hydroxylated monoclinic HfO2(-111), with 2.3 terminal OH, 2.3 bridging OH and 2.3 H2O per nm², Hf atom (bonded to 4 N, and to O of the surface) of intact adsorbed Hf(NEtMe)4, coverage 0.76 per nm² by PBEsol ΔSCF on r²SCAN+rVV10 geometries (remark: not checked against measurements; at best metastable, as a reacted form is lower; a bond of the surface opens; less sure for a transition metal in a compound) -> shift in Hf 4f7/2 binding energy from that of Hf with 4 N nearest neighbours in Hf(NEtMe)4 vapour -0.02 eV
intermediate of the gas-phase ligand exchange Ga(CH3)3 + Al(N(CH3)2)3 → Ga(N(CH3)2)(CH3)2 + Al(N(CH3)2)2(CH3), singlet, with both the old and the new bonds by PW6B95-D3(BJ)//ωB97X-D3(BJ) (remark: not checked against measurements) -> H − H(separated reactants) at 298 K -105.8 kJ mol⁻¹
splitting of surface-bound SiH2Cl2 into adsorbed SiH2Cl and one chlorine adatom on the silicon-terminated (112) face of tetragonal WSi2 precovered with 12.9 oxygen atoms per square nanometer, 1.24 nm² cell by optB88-vdW//rev-vdW-DF2 (remark: the same calculation in rev-vdW-DF2 missed its lab check on clean surfaces' barriers; the barrier may be too high, as the path starts above the reactants' lowest state; the surface itself rearranges; the layer rearranges into a higher form than its reference, and a lower one may exist; may include a further rebuilding of the surface) -> E_TS relative to the gas-phase reactant 2.06 eV
the reaction Rh(acac)(cod)* → Rh(acac)* + cod* on Rh(211) precovered with 7.9 NH per nm², 1.78 nm² cell, acac: acetylacetonate, cod: 1,5-cyclooctadiene by RPBE//rev-vdW-DF2 (remark: the surface itself rearranges; the path may rise further; only an estimate, as no saddle converged) -> E_TS relative to the gas-phase reactant 2.55 eV
Pd/TiN(111) (Ti-terminated, clean), single adatom by rev-vdW-DF2 -> shortest interatomic distance to Ti at the top of the lowest hopping barrier 2.46 Å, z_TS − z_top(clean) for the lowest-barrier hop 1.93 Å, atoms-in-molecules (AIM) charge at the saddle point of the minimum-barrier hop -0.94 e, magnitude of the adatom's Hirshfeld spin moment at the transition state of the lowest-barrier hop 0.09 Bohr magnetons
amorphous Ga-Zn-O with Ga:Zn = 5:1, O atom (bonded to 2 Ga and 1 Zn; 3.21 Å from the defect) at an O vacancy (charge 0; the missing O was bonded to 3 Ga; nearest metals Ga at 1.3 Å, Ga at 1.4 Å, Ga at 3.0 Å, Ga at 3.2 Å and Ga at 3.5 Å) by r2SCAN (remark: not checked against measurements; a learned potential made the glass; includes a lasting rearrangement of the glass; with the core hole its sign may differ) -> O 1s XPS binding energy shift (initial-state approximation) referenced to the mean of all O sites in the defect-free film -0.05 eV, initial-state oxygen 1s core-electron binding energy minus that of the same atom without the defect 0.25 eV
ZnInGaO4 (indium gallium zinc oxide) (space group R3m, No. 160), Pt-on-Ga substitution (PtGa), ordered model, charge -1, Pt relaxed off the site, no free-carrier scattering, 1e20 defects/cm³, averaged over directions by r²SCAN + T-matrix and Boltzmann transport (remark: this method missed its lab check on dopants that give free carriers; the defect's scattering is probably a little low; the real, disordered material conducts heat much less well) -> phononic thermal conductivity k_ph at 200 K 25.6 W/mK, phononic thermal conductivity k_ph at 400 K 12.7 W/mK, phononic thermal conductivity k_ph at 600 K 8.55 W/mK
cleavage of MoCl4* into MoCl3* + Cl* on a Mo3Si(110) slab terminated by Si and pre-covered by 7.4 CH3 per nm², 1.35 nm² cell by rev-vdW-DF2 (remark: this method missed its lab check on clean surfaces' barriers; the layer has a lower arrangement that the search missed; the layer rearranges into a higher form than its reference, and a lower one may exist; it binds differently on the clean surface) -> transition-state destabilization relative to the clean surface, both energies referenced to the gas (positive = less stable) 3.82 eV
a-In–Ga–Zn–O with cation ratio In:Ga:Zn = 1:1:2, Zn atom (bonded to 4 O at 1.95 to 2.03 Å), defect-free, quenched sample 8 by r2SCAN (remark: such values missed their lab check; a learned potential made the glass) -> ⁶⁷Zn NQCC (C_Q) -12.2 MHz, quadrupolar asymmetry 0.73
amorphous Al2O3 with 7.2 F per nm², ligand transfer F* + Zn(C2H5)2 → C2H5* + ZnF(C2H5), which hands C2H5 to a top Al atom (originally bonded to 2 O and 2 F), 1.11 nm² cell by ωB97M-V//r²SCAN+rVV10 (remark: not checked against measurements; one patch of a glass that a learned potential made; the surface is metastable, as it has a lower form) -> relative energy of the most stable bound configuration found, referenced to the separated reactants -1.39 eV, ΔE (most strongly bound state found → separated products) 2.00 eV
bare Mo(110), band of the C-C stretch of CH bonded to two C and Ru (mixed with the bend of CH bonded to two C and Ru; the higher in wavenumber of 2 such; 2 modes per cell) at the reacting site after the step RuCp2 → Ru(C5H5)* + C5H5*, 1.1 nm² cell by r²SCAN+rVV10 (remark: the product may have lower forms) -> average length of the stretching bonds 1.424 Å, bond-projected interatomic force constant in Cartesian coordinates 28.0 eV/Å², weight of the assigned motion in the band 79 %
amorphous In-Ga-O with In:Ga = 1:1, In atom (bonded to 6 O; 3.52 Å from the defect) at an O vacancy (charge +2; the missing O was bonded to 1 In and 2 Ga; nearest metals Ga at 2.1 Å, In at 2.3 Å, Ga at 2.4 Å, Ga at 3.0 Å and In at 3.5 Å) by r2SCAN (remark: such values missed their lab check, which had only other elements; a learned potential made the glass) -> ¹¹⁵In NQCC (C_Q) 109 MHz, quadrupolar asymmetry 0.27
O_3≡Si• dangling-bond centre near the interface of nitrided SiO2 on Si0.75Ge0.25(110) strained to Si, 6.1 Å into the amorphous SiO2 from interface 1, total charge 0, reaction: Si• + HF → Si-F + H by r2SCAN (remark: one path at one site in one model; the released atom ends up bonded, not free; the reactants have a lower arrangement; not checked against measurements) -> energy of the reaction-path starting point relative to the neutral dangling bond and HF at infinite separation -0.30 eV
F at the Σ3 symmetric tilt GB (coherent twin, plane (112), axis [1-10]) in bcc W, substituting for W, 1.36 solute atoms per nm² by r²SCAN + Landauer transport (remark: this method missed its lab check on pure metals' clean boundaries; may not be converged) -> ΔRA relative to the clean boundary 0.249 fΩ m², RA 1.24 fΩ m², R̄ 51.0 %, Landauer G/A 0.4105 ×10¹⁵ S/m²
Si solute at the fcc Al Σ5 (001) twist boundary, substituting for Al, 2.51 solute atoms per nm² by r²SCAN + Landauer transport (remark: this method missed its lab check on pure metals' clean boundaries; the solute changed the boundary's structure; may not be converged) -> ΔRA relative to the clean boundary 0.013 fΩ m², RA 0.295 fΩ m², R̄ 30.2 %, Landauer G/A 1.023 ×10¹⁵ S/m²
bare monoclinic ZrO2(001), ordered monolayer of C6H6O (R-OH → RO* + H*, R = phenyl, H* on a surface anion), 2.48 molecules per nm², 2 per cell by BEEF-vdW on rev-vdW-DF2 geometries (remark: this kind of calculation missed its lab check; such changes were mostly too negative; the surface may rebuild to a lower form) -> work function shift relative to the uncoated surface, from the vacuum potential step in the absence of band bending -0.48 eV
a-In–Ga–Zn–O with cation ratio In:Ga:Zn = 1:3:6, O atom (of a hydroxyl; neighbours Zn at 2.02 Å (which has 4 O), Zn at 2.08 Å (4 O), In at 2.46 Å (5 O); H at 0.989 Å; 0.99 Å from the defect) at interstitial H (charge +1; as a hydroxyl; nearest metals Zn at 2.2 Å, Zn at 2.4 Å, Ga at 2.4 Å, In at 2.7 Å and Zn at 2.8 Å) by r²SCAN with half a core hole (remark: such values missed their lab check; a learned potential made the glass) -> defect-induced shift of the same atom's O K-edge onset 1.44 eV, shift of the intensity-weighted mean energy of the O K-edge absorption vs. the same atom with the defect absent 1.22 eV
clean iridium (111) surface, ordered monolayer of the thiol C12H23F3S (R-SH → RS* + ½ H2, R = 12,12,12-trifluorododecyl), 3.14 molecules per nm², 1 per cell by optB88-vdW on rev-vdW-DF2 geometries (remark: not checked against measurements; noisy by about 0.05 eV) -> work function Φ of the uncoated substrate 5.78 eV
bare MnO(100), reaction Mn* + SiCl4(g) → [1 Si in Mn's place, with 2 Cl adsorbed]* + MnCl2(g) at a top Mn atom (originally bonded to 5 O), 1.35 nm² cell by RPBE//r²SCAN+rVV10 (remark: not checked against measurements) -> calculated reaction energy of the conversion reaction -1.80 eV
amorphous In-Ga-O with In:Ga = 1:2, O atom (bonded to 1 In and 2 Ga; to 2 In and 2 Ga without the defect; 2.47 Å from the defect) at interstitial H (charge -1; as a hydroxyl; nearest metals Ga at 2.3 Å, Ga at 2.5 Å, Ga at 2.5 Å, Ga at 2.6 Å and In at 3.0 Å) by LAK on r²SCAN geometries (remark: such values missed their lab check; a learned potential made the glass; metals trap two of the electrons, and in HSE06 such forms are almost never as stable as charge +1; includes a lasting rearrangement of the glass) -> ¹⁷O quadrupolar coupling constant C_Q 3.86 MHz
one adsorbed Pb atom on an Nb(110) substrate by PBEsol (remark: the same calculation in r2SCAN+rVV10 missed its lab check on metal adatoms) -> adatom adsorption energy, E_ads = E(slab+atom) − E(slab) − E(atom) -3.956 eV
2H-molybdenum diselenide, interstitial Co (Co_{i}) by DD-RSH-CAM -> d_min(Co–Se), q = +2 2.33 Å, d_min(Co–Se), q = +1 2.30 Å, d_min(Co–Se), q = 0 2.30 Å, d_min(Co–Se), q = -1 2.36 Å
reaction Cu(hfac)(cod)* → Cu(cyclo[CH2CH2CHCHCH2CHCHCH])(hfac)* + H* on Al-terminated θ-CuAl2(001) precovered with 13.7 H per nm², 1.83 nm² cell, cod: 1,5-cyclooctadiene, hfac: hexafluoroacetylacetonate by r²SCAN+rVV10//rev-vdW-DF2 (remark: the same calculation in rev-vdW-DF2 missed its lab check on clean surfaces' barriers; the surface itself rearranges; the layer rearranges into a higher form than its reference, and a lower one may exist; an adsorbed state may be short-lived; it may split as it lands; may include a further rebuilding of the surface) -> activation energy from the adsorbed reactant 2.12 eV
substitutional In on an Hf site near the amorphous HfO2/amorphous InGaZnO4 interface, 2.1 Å into the amorphous HfO2 from interface 1, at a site bonded to 7 O by r2SCAN (remark: one site in one model; involves a charge at which the stack's own anions bond to each other; the same calculation in HSE06 missed its lab check) -> +1/-1 trap level above the valence band edge of amorphous InGaZnO4 0.74 eV